First-principles data

CsLiWO$_{4}$ (No. 216) was studied in r2SCAN, where its magnetic moment per atom equals 0.00 μ_B/atom. Within DD-r2SCANH with spin-orbit coupling, Tl$_{3}$AsO$_{4}$ (No. 44) is found to have a DD-r2SCANH minimum direct gap minus fundamental gap of 0.21 eV. Within r2SCAN, LiV$_{2}$TcO$_{9}$ (No. 85) is found to have a magnetic moment per atom of 0.00 μ_B/atom. Mg2Ga2Se5 (P-3m1) was studied in derived from G₀W₀@r2SCAN, where its theoretical absolute difference between the G0W0 band gap and 2.3 eV equals 0.32 eV. Within r2SCAN, Ba2HfO4 (I4/mmm) is found to have a highest hole effective mass in any crystal direction of 3.38 m₀, a VB1–VB2 splitting at the VBM of 0.51 eV, a smallest splitting between the lowest and next conduction bands near the conduction band minimum of 0.16 eV, a minimum VB1–VB2 splitting over states near the VBM of 0.23 eV, an abs(E$_{c}$↑ − E$_{c}$↓) of 0.00 eV and a splitting between the spin-up and spin-down valence band maxima of 0.00 eV. Within r2SCAN+rVV10, Mg$_{2}$Ru(CN)$_{6}$ (No. 162) is found to have a cell volume per atom of 13.7 Å³/atom. Within r2SCAN+rVV10, K$_{3}$SbSe$_{3}$S (No. 161) is found to have a formation enthalpy of -1.04 eV atom⁻¹. Na$_{4}$Si$_{3}$B$_{3}$O$_{12}$Cl (No. 218) was studied in r2SCAN+rVV10 (remark: without LO-TO splitting), where its highest-frequency Γ mode without LO–TO splitting equals 1173 cm^-1. SrTaN$_{2}$ (No. 166) was studied in r2SCAN, from the optical spectrum, where its plasma frequency ω$_{p}$ of the free electrons equals 5.08 eV. Within HSE06, TlAlO$_{2}$ (No. 155) is found to have a theoretical bandgap of 3.47 eV. Within r2SCAN, BiTcO$_{4}$ (No. 63) is found to have a cell volume per atom of 13.2 Å³/atom. BaBiBS$_{4}$ (No. 12) was studied in r2SCAN, averaged at 300 K, where its avg. m$_{h}$* equals 1.05 m₀. ScAlCO (P3m1) (start: r²SCAN) was studied in GW (G₀W₀@r2SCAN), where its theoretical bandgap equals 2.44 eV. LuThRh8B8 (P-4m2) was studied in r2SCAN, where its cell volume per atom equals 11.8 Å³/atom. Li3Sr2Cu2N3 (Cmmm) was studied in r2SCAN, where its theoretical bandgap equals 0.17 eV. Within r2SCAN, B1 LiH is found to have a density of 0.82 g cm⁻³, an energy relative to the most stable decomposition products of -126 meV/atom and a cohesive energy E$_{c}$ of 2.42 eV atom⁻¹. As measured, it has a density of 0.78 g/cm³ (cubic, 298 K) and a cohesive energy of 112.1 kcal/mol (atomization energy per formula unit). Within r2SCAN+rVV10, TlLaSe2 (P63/mmc) is found to have an electron effective mass m* of 1.16 m₀. CaMoTeO$_{6}$ (No. 113) (compare: mixture) was studied in PBEsol, where its electronic band gap from the PBE functional revised for solids (PBEsol) equals 3.14 eV. Within r2SCAN, CaWO4 (I41/a) is found to have a formation enthalpy of -2.88 eV atom⁻¹. In the lab, it shows a formation enthalpy of -1645.2 kJ/mol, or -2.8419 eV/atom (scheelite, 298.15 K). Within r2SCAN, L12 Ni$_{3}$Cu is found to have a density of 9.30 g cm⁻³, an energy relative to the most stable decomposition products of 54 meV/atom, a cohesive energy E$_{c}$ of 4.41 eV atom⁻¹ and a DOS at the Fermi level of 0.83 per eV per atom. Within r2SCAN+rVV10, CaPt$_{6}$B$_{4}$ (No. 164) is found to have a density of 12.34 g cm⁻³, an energy relative to the most stable decomposition products of 97 meV/atom, a cohesive energy E$_{c}$ of 6.23 eV atom⁻¹ and a DOS at the Fermi level of 0.28 per eV per atom. Within r2SCAN+rVV10, CsSnICl2 (Pmc21) is found to have a magnetic moment per atom of 0.00 μ_B/atom. Within r2SCAN, β-ScO(OH) is found to have a clamped-ion dielectric permittivity ε(∞) of 3.82, a lowest optical phonon frequency ω$_{opt}$(Γ) of 164 cm^-1, a max. Gamma-point phonon frequency (incl. LO/TO splitting) of 3216 cm^-1 and a mean wavenumber of the polar vibrational modes of 323 cm^-1. Sr$_{2}$Mn$_{2}$SbAsF$_{2}$ (No. 99) was studied in r2SCAN, where its formation enthalpy equals -2.14 eV atom⁻¹.